[rMS-RPBEl] V₃WSi₂C₆ in P3m1, ordering with P3m1 symmetry, 17% of pairs unlike (remark: doubtful: it includes the strain energy of another functional's geometry): E_rel (reference: P3m1 ordering, 0% unlike pairs) = -10.17 meV atom⁻¹
[DFT-HSE06] Nb₂SSeTe₂ in P3m1, ordering with P3m1 symmetry, 20% of pairs unlike (remark: doubtful: it includes the strain energy of another functional's geometry): E_rel (reference: P3m1 ordering, 0% unlike pairs) = -0.148 meV atom⁻¹
[sX-LDA] WMo₂S₂Se₂Te₂ in P3m1, ordering with P3m1 symmetry, 8% of pairs unlike (remark: doubtful: it includes the strain energy of another functional's geometry): E_rel (reference: P3m1 ordering, 0% unlike pairs) = -1.493 meV atom⁻¹
[DFT (LDA)] W₃S₂Se₂Te₂ in P3m1, ordering with P3m1 symmetry, 8% of pairs unlike (remark: doubtful: it includes the strain energy of another functional's geometry): E_rel (reference: P3m1 ordering, 0% unlike pairs) = -10.92 meV atom⁻¹
[DFT-r2SCAN] Rb2SnPbAsBi in Pm: E_rel (reference: P3m1 ordering, 0% unlike pairs) = 0.612 meV atom⁻¹
[r2SCAN+D3(BJ)] WMo₃S₄Se₂Te₂ in P3m1, ordering with P3m1 symmetry, 8% of pairs unlike: E_rel (reference: P3m1 ordering, 0% unlike pairs) = -0.864 meV atom⁻¹